First-principles data

crystal; space group; method; remark; result
AuCu₅Al₂; I4/mmm, no. 139; MACE-MPA-0 (machine-learned potential); -; "C44 76.82 GPa; polycrystalline Poisson's ratio ν (Hill average) 0.346; vL (polycrystal) 4.722 km s⁻¹; aggregate shear-wave velocity VS 2.289 km s⁻¹; θD from the mean sound velocity 323.0 K"
Mg₂Sn₃S₃Se₂; R3̄m, no. 166; PET-MAD-S 1.6 (machine-learned potential); -; "C44 41.56 GPa; polycrystalline Poisson's ratio ν (Hill average) 0.276; vL (polycrystal) 4.639 km s⁻¹; aggregate shear-wave velocity VS 2.580 km s⁻¹; θD from the mean sound velocity 300.6 K"
Co₂NiZnN; P4/mmm, no. 123; PET-OMat-S (machine-learned potential); -; "C44 61.92 GPa; polycrystalline Poisson's ratio ν (Hill average) 0.302; vL (polycrystal) 6.076 km s⁻¹; aggregate shear-wave velocity VS 3.238 km s⁻¹; θD from the mean sound velocity 491.2 K"
ZnHg3S2Te2; R3m; Stillinger-Weber (force field); -; "C44 18.01 GPa; polycrystalline Poisson's ratio ν (Hill average) 0.350; vL (polycrystal) 3.279 km s⁻¹; aggregate shear-wave velocity VS 1.576 km s⁻¹; θD from the mean sound velocity 174.2 K"
Ag₂Rh₃Zn; P4/mmm, no. 123; PET-OMat-S (machine-learned potential); -; "C44 74.07 GPa; polycrystalline Poisson's ratio ν (Hill average) 0.347; vL (polycrystal) 4.461 km s⁻¹; aggregate shear-wave velocity VS 2.159 km s⁻¹; θD from the mean sound velocity 291.5 K"
CoSnO2; P63/mmc; PET-OMat-S (machine-learned potential); -; "C44 20.84 GPa; polycrystalline Poisson's ratio ν (Hill average) 0.332; vL (polycrystal) 5.369 km s⁻¹; aggregate shear-wave velocity VS 2.692 km s⁻¹; θD from the mean sound velocity 386.0 K"
YInS2; R3m; MACE-MPA-0 (machine-learned potential); -; "C44 9.91 GPa; polycrystalline Poisson's ratio ν (Hill average) 0.260; vL (polycrystal) 3.465 km s⁻¹; aggregate shear-wave velocity VS 1.972 km s⁻¹; θD from the mean sound velocity 219.6 K"
InGaAl₃N₅; R3m, no. 160; PET-OMAD-S (machine-learned potential); -; "C44 78.00 GPa; polycrystalline Poisson's ratio ν (Hill average) 0.277; Vickers hardness predicted by an empirical model 13.87 GPa; vL (polycrystal) 7.882 km s⁻¹; aggregate shear-wave velocity VS 4.375 km s⁻¹; θD from the mean sound velocity 640.7 K"
Mg₃Mn₂HgS₆; P3m1, no. 156; PET-OMat-S (machine-learned potential); not the ground state; "C44 16.24 GPa; polycrystalline Poisson's ratio ν (Hill average) 0.358; vL (polycrystal) 4.816 km s⁻¹; aggregate shear-wave velocity VS 2.264 km s⁻¹; θD from the mean sound velocity 265.2 K"
TiPdZn2; F-43m; GGA-PBEsol; -; "C44 87.37 GPa; free-carrier plasma energy averaged over all directions 2.986 eV; directionally averaged resistivity–mean free path product 19.34 10⁻¹⁶ Ω m²; polycrystalline Poisson's ratio ν (Hill average) 0.385"
Fe₃GeAl₂; P4/mmm, no. 123; PET-OMat-S (machine-learned potential); -; "C44 108.1 GPa; polycrystalline Poisson's ratio ν (Hill average) 0.275; vL (polycrystal) 6.438 km s⁻¹; aggregate shear-wave velocity VS 3.589 km s⁻¹; θD from the mean sound velocity 521.7 K"
FrK2TaO4; I-42m; PET-MAD-S 1.6 (machine-learned potential); -; "C44 6.81 GPa; polycrystalline Poisson's ratio ν (Hill average) 0.377; vL (polycrystal) 3.125 km s⁻¹; aggregate shear-wave velocity VS 1.389 km s⁻¹; θD from the mean sound velocity 166.1 K"